DFT-r2SCAN gives tetragonal AuRu2Y3 in P4/mmm (under uniaxial strain of +3% in the [100] direction) a lattice constant c of 10.27 Å, a density of 8.817 g/cm³, a mean distance to the nearest neighbour of 2.967 Å, a shortest distance from Y to its first shell of neighbours of 2.926 Å, a longest distance from Y to its first shell of neighbours of 3.542 Å and a mean transverse strain of -0.952 %.
DFT-PBEsol gives orthorhombic Cr5Pt in Cmmm (remark: doubtful) a density of states within about 0.2 eV of the Fermi level of 0.713 states/eV per atom, a spin polarisation near the Fermi level of 30.65 %, a shear modulus (Hill average) of 102.1 GPa, a Young's modulus (Hill average) of 262.6 GPa, a largest spin moment on one atom of 1.906 μB and a Poisson's ratio (Hill average) of 0.286.
DFT-HSE06 gives rhombohedral LiO6ScSn2 in R3 (under uniaxial strain of +2.4% in the [0001] direction) a volume of 11.6 Å³ per atom.
PET-OMat-S (machine-learned potential) predicts that tetragonal GaNi2Ti3 in P4/mmm has a volume of 14.3 Å³ per atom.
HSE12s gives tetragonal Ag2CuGeS4 in I-4 a volume of 21.1 Å³ per atom.
DFT-PBEsol predicts that hexagonal CuLaP in P63/mmc (at the lattice parameters of LaRhP) has a phonon-limited resistivity at 300 K of 55.9 μΩ cm.
DFT-r2SCAN predicts that SrAlSi in Cmcm (on the lattice of CaAlSi) has a phonon-limited resistivity at 300 K of 27.7 μΩ cm.
TM gives Bi2Te3-type indium sesquitelluride a density of states within about 0.2 eV of the Fermi level of 0.266 states/eV per atom.
DFT (LDA) predicts that rhombohedral Ge2Pb2SeTe3 in R-3m has a formation energy of -0.22 eV per atom.
r2SCAN+SOC gives trigonal N5Nb2Ta2Ti in P3m1 a density of states within about 0.2 eV of the Fermi level of 0.275 states/eV per atom.
SOGGA predicts that cubic lanthanum monoxide (LaO) in I-43m has a formation energy of -2.78 eV per atom.
DFT-r2SCAN gives tetragonal CdHgS2 in I-42d (+1.5% biaxial (100) strain at constant perpendicular cell length) a lowest optical phonon at the zone centre (negative if imaginary) of 30.49 cm⁻¹.
SevenNet-0 (machine-learned potential) gives cubic F6WY in Fm-3m a shear modulus (Hill average) of 25.40 GPa, a Young's modulus (Hill average) of 69.28 GPa, an elastic constant C11 of 201.8 GPa, an elastic constant C12 of 26.07 GPa, an elastic constant C44 of 7.18 GPa and a Poisson's ratio (Hill average) of 0.364.
ωB97X gives monoclinic Ba2La4O3S5 in Cm a calculated band gap of 7.92 eV.
PET-OMat-S (machine-learned potential) gives tetragonal Br4InK3 in I4/mmm a volume of 37.6 Å³ per atom.
Experimentally, AlCuSe4Sn (tetragonal) has a band gap of 1.9 eV. DD-RSH-CAM predicts that tetragonal AlCuSe4Sn in I-4 has a calculated band gap of 2.13 eV.
GW (G₀W₀@r2SCAN) gives MgZn2S3 in I-4m2 (+1.5% shear strain between [001] and [110]) a calculated smallest direct gap of 3.955 eV.
DFT-HSE06 gives cubic Na6OTe2 in Fm-3m a calculated smallest direct gap of 1.651 eV.
PBEsol+D3(BJ) gives Cs2SICl3Br2 in Fmm2 a calculated band gap of 1.31 eV.
DFT-r2SCAN gives tetragonal CoLuOP in P4/nmm (biaxially strained by +1.5% in the (001) plane) a magnetic moment of 0.13 μB per atom.
SG4 predicts that Rb3AuCl2 in Immm has a lowest optical phonon at the zone centre (negative if imaginary) of 37.64 cm⁻¹.
HSE12s gives monoclinic Ga2PbTe4 in C2/m (remark: doubtful) a calculated smallest direct gap of 0.533 eV.
DFT-HSE06 gives V4ZnC2P in P-6m2 a formation energy of -0.67 eV per atom.
DFT-PBEsol predicts that trigonal As2C2HfTa3 in P3m1 has a bulk modulus of 224 GPa.